First-principles data

rev-vdW-DF2 gives orthorhombic GeH₃Br (Cmc2₁) a volume per atom of 17.5 Å³ per atom.